{"compound": "the gas-phase protolysis SiCl2I2 + HI → SiClI3 + HCl", "method": "r2SCAN-D4//ωB97X-D3(BJ)", "remark": "the same calculation in ωB97M-V missed its lab check on activation energies", "activation enthalpy at 298 K (from separated reactants, singlet path) [kJ/mol]": 155.2}
{"compound": "Pt diffusion along the coincidence interface of Rh(111) with Ti-terminated TiN(111)", "system": "matched at 16:13 surface cells, rotated by 13.9°, TiN strained by -0.4% and -0.4%", "method": "DFT (r2SCAN)", "remark": "this method missed its lab check; an idealized interface; metastable, as the host can rebuild around the defect", "migration barrier of the pair of substitutional Pt and a vacancy on Rh sites (along [-101]) [eV]": 1.86, "migration barrier of the pair of substitutional Pt and a vacancy on Rh sites (along [1-21]) [eV]": 1.86}
{"compound": "N-terminated ε-TaN(10-11) with one Ta atom 3.7 Å below the surface replaced by Mo", "method": "BEEF-vdW on rescaled rev-vdW-DF2 geometries", "remark": "the same calculation in rev-vdW-DF2 missed its lab check on pure metals", "substitution energy (Mo taken from solid Mo, Ta returned to solid Ta) [eV]": 2.01}
{"compound": "SiCl4* → SiCl3* + Cl* on the Si-terminated CoSi2(111) surface with 3.4 acac/nm² preadsorbed", "system": "1.49 nm² cell, acac: acetylacetonate", "method": "harmonic transition-state theory on r2SCAN+rVV10//rev-vdW-DF2", "remark": "the same calculation in rev-vdW-DF2 missed its lab check on clean surfaces' barriers; the layer has a lower arrangement that the search missed; the barrier may be too high, as the path starts above the reactants' lowest state; the surface itself rearranges; counts from the reactant's rearranged layer; the top may be too high, as its layer is in a higher form than the reactant's; the barrier may be too low, as DFT didn't follow the whole path; may be too fast, as any rise to the separated fragments isn't counted", "log10 of the reaction probability per collision from the gas (300 °C, if the layer doesn't block it)": -19.8}
{"compound": "Cu", "space_group": "Fm-3m, No. 225", "system": "point defect Ca_Cu", "method": "RPBE on r2SCAN geometries", "remark": "not checked against measurements", "solution energy (against bulk Ca) [eV]": 1.15}
{"compound": "the reaction Ni(iPr-amd)2* + H* → Ni(iPr-amd)* + HiPr-amd* on Al-terminated NiAl(100)", "system": "HiPr-amd: N,N'-diisopropylacetamidine, iPr-amd: N,N'-diisopropylacetamidinate", "method": "harmonic transition-state theory on optB88-vdW//rev-vdW-DF2", "remark": "the same calculation in rev-vdW-DF2 missed its lab check on barriers; the path may rise further; only an estimate, as no saddle converged", "log10 of the backward rate constant in s⁻¹ (300 °C, per site at unit coverages)": -28.1}
{"compound": "borosilicate glass with four B to 15 Si (modelled as Si30B8O72)", "system": "reaction Si-O + H2 → Si-H + H-O of one molecule with one Si-O bond, at one 1.62 Å bond picked as typical, with the attacked Si bonded to 4 O, and the leaving O to 2 Si at an angle of 136° to the bond", "method": "r2SCAN+rVV10", "remark": "this method missed its lab check on reaction energies; the glass is a bond-switching model", "reaction energy (from the free gas and the empty glass, negative if favourable) [eV]": 1.30}
{"compound": "reaction H2* → 2 H* on Al/Rh-terminated RhAl(110) precovered with 8.9 CH3 per nm²", "system": "cell cross-section 1.01 nm^2", "method": "RPBE//rev-vdW-DF2", "remark": "getting through the layer probably has a higher barrier; it binds differently on the clean surface", "energy of the transition state less that on the clean surface, both relative to the gas [eV]": 0.69}
{"compound": "H2O2 adsorbed on Ir(111) with a precoverage of 2.9 PF3 nm⁻²", "system": "cell cross-section 1.03 nm^2", "method": "rev-vdW-DF2", "shortest bond from adsorbate O to surface Ir [Å]": 2.24, "longest O-H bond length within the adsorbate [Å]": 1.00, "O-O bond length within the adsorbate [Å]": 1.48}
{"compound": "bilayer of GaSe-type Ga2SSe (Se-Ga-Ga-S from the bottom) on SnS2 in AbC AccA stacking", "system": "stacking listed bottom to top, anions in uppercase, layers strained to a common in-plane lattice constant", "method": "rev-vdW-DF2", "remark": "not checked against measurements", "electrostatic potential step (vacuum above minus below) [mV]": -110.8, "interlayer shear mode of rigid layers [cm-1]": 17.4, "interlayer breathing mode of rigid layers [cm-1]": 30.4}
{"compound": "cubic Y2O3", "system": "Zr_Y-H_i associate, charge 0, C1 symmetry, local vibrational mode: the highest of 3", "method": "DFT (r2SCAN)", "harmonic wavenumber [cm-1]": 1169, "harmonic wavenumber (D in place of the defect's H) [cm-1]": 838}
{"compound": "β-Ga2O3", "system": "Be_Ga-Hf_Ga associate, charge 0, on the Ga site with 6 O at 1.94 to 2.08 Å and the Ga site with 4 O at 1.84 to 1.87 Å, atom: Hf with 6 O at 1.97 to 2.25 Å, part of the defect", "method": "DFT (r2SCAN)", "Bader charge of Hf (ground state) [e]": 2.63}
{"compound": "H2O2 adsorbed on W(110), with half a layer of O in threefold hollows (2×1)", "system": "coverage 0.88 per nm², reacted: split into 2 × OH (on W), 1 O-O bond opened", "method": "r2SCAN+rVV10", "remark": "not checked against measurements; other products may be lower", "reactive adsorption energy from the gas (negative if exothermic) [eV]": -6.17}
{"compound": "Nb", "space_group": "Im-3m, No. 229", "system": "Ta_Nb-O_i pair, 108-site supercell, pair separation 3.69 Å, 2 common host neighbors, O coordinated by 6 Nb", "method": "RPBE on rescaled r2SCAN geometries", "remark": "not checked against measurements", "binding energy (positive if they attract) [eV]": 0.000}
{"compound": "SiH2I2 on PtSi(011) (axes b < a < c), Si termination, precovered with 5.1 F per nm²", "system": "cell cross-section 1.58 nm^2", "method": "rev-vdW-DF2", "remark": "it may split as it lands", "net Bader charge on the adsorbate [e]": 0.15, "work function change on adsorption [eV]": -0.31, "highest harmonic wavenumber of the adsorbate [cm-1]": 2202}
{"compound": "single Pd adatom at a square-microfacet (A-type) step on the Co(0001) surface", "method": "transition-state theory on RPBE", "remark": "the same calculation in r2SCAN+rVV10 missed its lab check on barriers; the prefactor is assumed, and may be tenfold off", "rate per path of descending the step by exchange (25 °C) [s⁻¹]": 120000, "rate per path of descending the step by exchange (100 °C) [s⁻¹]": 3.2e+06, "rate per path of descending the step by exchange (250 °C) [s⁻¹]": 1.4e+08, "rate per path of descending the step by exchange (400 °C) [s⁻¹]": 1.1e+09}
{"compound": "Bi on Ti's site in amorphous TiSi", "system": "mean over sites", "method": "PBEsol on r2SCAN geometries", "remark": "not checked against measurements; a learned potential made the glass; some hops differ from the host atom's; sites were chosen for an easy hop of the host's atom", "binding energy to a neighbouring Ti vacancy (positive if they attract) [eV]": 0.22}
{"compound": "alpha-quartz SiO2", "space_group": "P3221", "system": "N on O's site next to interstitial Li, charge +1, spin 1/2, about C1 symmetry, nucleus: Li with 3 O at 1.94 to 1.98 Å, 1 N at 2.00 Å and 2 Si at 2.58 Å, part of the defect, 2.0 Å from the atom with the most spin", "method": "hybrid DFT (HSE06)", "isotropic ⁷Li hyperfine coupling a [MHz]": -3.38, "axial ⁷Li hyperfine coupling b (A∥ = a + 2b) [MHz]": 2.62, "quadrupole coupling eQVzz/h of ⁷Li [MHz]": -0.09, "net spin on the atom (in its Voronoi cell) [electrons]": 0.003, "net p spin on the atom (in its PAW sphere) [electrons]": -0.001}
{"compound": "oxygen at the coincidence-lattice interface between the (111) face of Cu and the (110) face of W", "system": "area per solute 1.11 nm², surface cell ratio 10:8, relative rotation 5.3°, residual W strain -0.3% / -2.3%", "method": "RPBE", "remark": "the same calculation in r2SCAN missed its lab check; an idealized interface, with no sites tried inside the W; the conductor would break within itself first", "Rice-Wang change in the work of separation per solute atom (negative if embrittling) (solute on the Cu fracture surface) [eV]": -0.28}
{"compound": "reaction AlH(N(CH3)2)2* → Al(N(CH3)2)2* + H* on Al-terminated D023-ZrAl3(110)", "method": "RPBE//rev-vdW-DF2", "remark": "this method puts whole depositions too far uphill", "reaction energy (each species adsorbed separately) [eV]": 0.14}
{"compound": "SiO2/Si3N4 interface", "system": "added Se atom (bonded to 2 Si at 2.19 to 2.23 Å with an angle of 98°; 5.6 Å into the amorphous Si3N4 from the interface) at an N dangling bond (backed by two Si) with Se in place of the N (charge 0; 5.6 Å into the amorphous Si3N4 from the interface) in a stack", "method": "r2SCAN ΔSCF on HSE06 geometries", "remark": "atoms' shifts narrowly missed their lab check; one small model of the interface", "difference of the Se 3d binding energy from that of gaseous H2Se (the solid's counted from the valence band maximum of amorphous Si3N4, and the gas's from the vacuum level) [eV]": -8.95}
{"compound": "α-Al2O3", "space_group": "R-3c", "system": "interstitial Co, charge 0, spin 1/2, about C1 symmetry, nucleus: Al with 6 O at 1.89 to 1.95 Å, 2.31 Å from the atom with the most spin", "method": "hybrid DFT (HSE06)", "remark": "this charge is never the stable one; the isotropic part lacks core polarization", "isotropic ²⁷Al hyperfine coupling a [MHz]": -13.6, "axial ²⁷Al hyperfine coupling b (A∥ = a + 2b) [MHz]": 1.25}
{"compound": "H3O⁺ attack on SiF3-SiH3 (a molecular model of silicon) in water with hydrolysis of the Si–Si bond", "system": "associative pathway, 3 additional explicit waters, etchant concentration 1 mol/L", "method": "ωB97M-V/SMD//B3LYP-D4", "remark": "this method missed its lab check; probably too high, as the hydronium must stay beside the bond", "gas-phase electronic part of the Gibbs energy barrier at 25 °C [kJ/mol]": 273.7, "continuum solvation part of the Gibbs energy barrier at 25 °C [kJ/mol]": -173.0, "zero-point part of the Gibbs energy barrier at 25 °C [kJ/mol]": 9.6, "thermal enthalpy part of the Gibbs energy barrier at 25 °C [kJ/mol]": -6.2, "entropic (-TΔS) part of the Gibbs energy barrier at 25 °C [kJ/mol]": 65.7}
{"compound": "hydrogen interstitial (H_i) in amorphous Sn-Zn oxide with Sn:Zn = 1:1", "system": "N = 155 atoms, sample 3", "method": "HSE06 (relaxed in HSE06)", "remark": "a learned potential made the glass; not checked against measurements; the RPA puts such levels lower in energy", "transition level below conduction band (+1/-1, between each charge's most stable site, counting only the hydride at -1) [eV]": -1.05, "transition level below conduction band (+1/-1, between each charge's most stable site) [eV]": -0.27}